Q: What does r2SCAN+U give for TlMnVF6 in C2?
A: The volume is 17 Å^3/atom.